Computed values

Compound & Case & Method & Remark & Result \\
\hline
α-cristobalite SiO2(101) with 4.9 single silanols per nm² & one impact of a neutral 50 eV Ar atom, incident along the normal, aimed at a point 0.1 Å from the highest Si atom, on a line that passes 0.87 Å from O at the top and 1.68 Å from H 0.1 Å above the top, slab at 0 K, at the moment of the greatest force on the projectile & r²SCAN molecular dynamics & one trajectory, not a mean & force on the incident particle 36.8 eV/Å; instantaneous distance of the projectile from the nearest silicon atom 1.59 angstrom; depth of the projectile relative to the highest host atom (positive below, negative above) 0.18 angstrom; kinetic energy of the projectile 11.58 eV \\
clean Si(100)-p(2×2) asymmetric-dimer surface after addition of 13.5 F/nm² & one impact of a neutral 25 eV Kr atom, perpendicular incidence, path 0.72 Å from F lying 1.0 Å above the top and 1.81 Å from Si lying 0.2 Å below the top, slab temperature 0 K, at the time of largest force on the projectile & r²SCAN molecular dynamics & one trajectory, not a mean & force on the incident particle 18.5 eV/Å; instantaneous distance of the projectile from the nearest fluorine atom 1.78 angstrom; depth of the projectile relative to the highest host atom (positive below, negative above) -2.21 angstrom \\